Simulation summary

At the r2SCAN+D3(BJ) level, HfTiSe₄ [No. 10] (biaxial ε_∥ = +1%, (100) plane) shows a total energy per atom referenced to zero strain of 2.027 meV per atom and a ⟨σ_∥⟩ (tension positive) of 1.398 GPa.
According to r²SCAN, In₂GaAlSb₄ [No. 115] has a volume per atom of 32 Å^3/atom.
According to PET-OMat-S (machine-learned potential), Te [P3121] (+4.5% shear strain between [0001] and [1-100]) has a lowest zone-centre optic mode frequency (negative when imaginary) of 72.87 cm-1.
According to r2SCAN+rVV10, Ni₄AuIn₃ [No. 123] has a volume per atom of 15 Å^3/atom.
According to GGA-PBEsol, NbV₃C₄ [No. 47] (remark: without LO-TO splitting) has a top zone-centre optical mode of 730 cm-1.
At the r²SCAN level, Al₅P₂As₂Sb [No. 119] shows a lowest zone-centre optic mode frequency (negative when imaginary) of 66.64 cm-1, a Tr(κ_L)/3 at room temperature of 37.92 W m⁻¹ K⁻¹, a lattice contribution to the thermal conductivity normal to the c axis at room temperature of 46.09 W m⁻¹ K⁻¹ and an isotopically pure lattice thermal conductivity κ_pure at room temperature, averaged over x, y and z of 38.36 W m⁻¹ K⁻¹.
At the PET-OMAD-S (machine-learned potential) level, β-tellurium trioxide (external pressure of 4 GPa) shows a K_0 of 112 GPa.
According to GGA-PBEsol, Zr₆Si₂Al [No. 189] has a lowest zone-centre optic mode frequency (negative when imaginary) of 102.8 cm-1, a phonon resistivity ρ_ph perpendicular to c at room temperature of 176.4 micro-ohm cm, a phonon resistivity ρ_ph parallel to c at room temperature of 60.10 micro-ohm cm, an e-ph coupling constant of 0.920 and an electron MFP at room temperature of 1.684 nm.
At the r²SCAN level, VTiSn₂C₄ [No. 156] (using the HfTiSn₂C₄ cell parameters) shows a lowest zone-centre optic mode frequency (negative when imaginary) of 64.83 cm-1.
According to GGA-PBEsol, Li₂InAlSeS₃ [No. 1] has a lowest zone-centre optic mode frequency (negative when imaginary) of 82.70 cm-1.
At the HISS level, Be₄CdTe₅ [No. 119] shows a Debye characteristic temperature from elastic data of 293.3 K.
According to r²SCAN, MoPt₆Zn [No. 123] has a lowest zone-centre optic mode frequency (negative when imaginary) of 88.26 cm-1.
According to HSE, Sr₂Pb [No. 225] has a calculated band gap E_g of 0.8 eV.
According to r2SCANh, BeHg₃S₄ [No. 121] has a calculated direct band gap of 1.369 eV.
At the GGA-PBEsol level, ScInN2 [P4/nmm] shows an elastic tensor component C13 of 131.1 GPa, an elastic tensor component C33 of 317.5 GPa, an elastic tensor component C44 of 135.7 GPa, an isotropic Poisson ratio (VRH) of 0.240, a longitudinal wave velocity of the polycrystalline aggregate of 7.375 km/s and an aggregate shear-wave velocity V_S of 4.313 km/s.
According to HSE, LiNbRhTl [No. 216] has a volume per atom of 16 Å^3/atom.
At the r²SCAN level, In₄P₃Sb [No. 160] (remark: doubtful) shows a Tr(κ_L)/3 at room temperature of 14.21 W m⁻¹ K⁻¹, a lattice contribution to the thermal conductivity normal to the c axis at room temperature of 16.74 W m⁻¹ K⁻¹, a phonon thermal conductivity along the c-axis at room temperature of 9.148 W m⁻¹ K⁻¹ and an isotopically pure lattice thermal conductivity κ_pure at room temperature, averaged over x, y and z of 14.27 W m⁻¹ K⁻¹.
At the GGA-PBEsol level, Cu₅Ge [No. 65] shows a heat of formation of 0.0 eV/atom.
According to BEEF-vdW, Ti₆ZnSn [No. 200] has a calculated band gap E_g of 0.0 eV.
At the MACE-MPA-0 (machine-learned potential) level, ScTiPt₄Al₂ [No. 123] (remark: doubtful: it relaxed to a cell whose proportions differ from the given one's by over 8%) shows an elastic tensor component C44 of 78.20 GPa, an isotropic Poisson ratio (VRH) of 0.380, a longitudinal wave velocity of the polycrystalline aggregate of 4.404 km/s, an aggregate shear-wave velocity V_S of 1.936 km/s and a Debye characteristic temperature from elastic data of 260.1 K.
According to r2SCAN+SOC, In₄Ga₂As₃Sb₃ [No. 156] has a volume per atom of 30 Å^3/atom.
According to optB88-vdW, Ga₂Al₂N₃Sb [No. 5] (remark: doubtful: it includes the strain energy of another functional's geometry) has a heat of formation of -0.5 eV/atom.
At the LDA level, P₄SeTe₅ [No. 12] shows a volume per atom of 24 Å^3/atom.
At the PBEsol0 level, In₂GaAlN₄ [No. 156] shows a calculated band gap E_g of 2.2 eV.